With r2SCAN with HSE06 band edges, we obtain for a molybdenum atom occupying an aluminum lattice site in alpha-Al2O3 (space group R-3c) (remark: less sure for a partly filled d or f shell; a charge may not be stable; the host's gap may be too narrow) a charge-state transition level (-/2-) referenced to the VBM of 7.91 eV, a charge-state transition level (-/2-) under the CBM of 0.20 eV, a charge-state transition level (2-/3-) referenced to the VBM of 8.01 eV and a charge-state transition level (2-/3-) under the CBM of 0.10 eV.